Crystal & System & Theory & Remark & Result \\
\hline
yttrium-doped ZrO2, monoclinic P21/c polymorph, 6.25% cation-site substitution, 1.56% of O sites vacant as compensation & on a (111) polar-phase template at +2% epitaxial strain, in its own energetically favored orientation, one Zr30Y2O63 quasirandom configuration & r2SCAN+rVV10 & - & V per cation 34.33 Å^3; average in-plane normal stress, (σ1 + σ2)/2, tension positive -2.3 GPa \\
conversion of adsorbed CH3NC(CH3)(O)NCH3 and adsorbed oxygen into adsorbed CH3NC(CH3)(O)NCH2 and adsorbed OH on Co(0001) & - & optB88-vdW//rev-vdW-DF2 & not checked against measurements & ΔE_rxn (species adsorbed separately) 0.27 eV \\